Calculations on orthorhombic AsCSc3 [Cmcm, orthorhombic] with PBEsol yield a density of states within about 0.2 eV of the Fermi level of 0.847 states/eV per atom, a shear modulus (Hill average) of 70.55 GPa, a Young's modulus (Hill average) of 174.1 GPa, a Poisson's ratio (Hill average) of 0.234, a longitudinal speed of sound in a polycrystal of 6.796 km/s and a transverse speed of sound in a polycrystal of 4.008 km/s.
Calculations on the (11-20) face of trigonal Y2RhZn6 intermetallic [P-3m1, trigonal] (5.6 Å thick film) with HSE12s yield a density of states within about 0.2 eV of the Fermi level of 0.510 states/eV per atom.
Calculations on a film with its surfaces parallel to the (100) planes of scandium titanium arsenide Sc4TiAs5 (slab thickness ca. 8 Å, Miller indices {310} in the underlying cubic lattice, Lu substitution at the outermost Sc positions) with HSE12s yield a density of states within about 0.2 eV of the Fermi level of 0.299 states/eV per atom.
Calculations on the (10-10) surface of YPd2Si [P63/mmc] (11.0 Å film) with PBEsol (remark: doubtful) yield a density of states within about 0.2 eV of the Fermi level of 0.538 states/eV per atom.
Calculations on tetragonal molybdenum cobalt nickel silicide MoCoNi2Si5 [I-4m2, tetragonal] with r²SCAN yield a density of states within about 0.2 eV of the Fermi level of 0.369 states/eV per atom.
Calculations on the (10-11) surface of SnSb3 [R-3m] (12.3 Å film) with HISS+SOC (remark: doubtful) yield a density of states within about 0.2 eV of the Fermi level of 0.285 states/eV per atom.
With r²SCAN, we obtain for the (100) face of monoclinic Ru2Rh3Pt4 intermetallic [C2/m, monoclinic] (5.5 Å thick film) a density of states within about 0.2 eV of the Fermi level of 1.371 states/eV per atom.
With r²SCAN, we obtain for the (101) surface of Ag3Cu2 [P4/nmm] (8.4 Å film) a density of states within about 0.2 eV of the Fermi level of 0.309 states/eV per atom.
Calculations on a film with its surfaces parallel to the (100) planes of Zn2InAl2 intermetallic (approximately 10 Å thick, indexed in the ordered unit cell, with Sn on the outermost In sites) with HSE06 (remark: doubtful) yield a density of states within about 0.2 eV of the Fermi level of 0.374 states/eV per atom.
With HSE03, we obtain for the tetragonal tantalum tungsten carbide Ta2WC3(001) surface [I4/mmm, tetragonal] (19.8 Å thick film) a density of states within about 0.2 eV of the Fermi level of 0.314 states/eV per atom.
With PBEsol, we obtain for the (010) face of orthorhombic gersdorffite (AsNiS) (11.2 Å thick film) a density of states within about 0.2 eV of the Fermi level of 0.543 states/eV per atom.
With optPBE-vdW, we obtain for the (11-20) surface of ScHfP2 [R-3m] (12.9 Å film) a density of states within about 0.2 eV of the Fermi level of 0.463 states/eV per atom.
Calculations on the (001) face of orthorhombic La2Au intermetallic [Pnma, orthorhombic] (18.8 Å thick film) with HSE06 yield a density of states within about 0.2 eV of the Fermi level of 0.798 states/eV per atom.
Calculations on trigonal CGePb [P-3m1, trigonal] with LDA yield a density of states within about 0.2 eV of the Fermi level of 0.167 states/eV per atom.
With WC, we obtain for the rutile-type F2Pd(001) surface [P42/mnm, tetragonal] (5.2 Å thick film) a density of states within about 0.2 eV of the Fermi level of 0.944 states/eV per atom.
Calculations on the (010) surface of Sr2AgAl [P21/m] (11.6 Å film) with PBEsol yield a density of states within about 0.2 eV of the Fermi level of 0.740 states/eV per atom.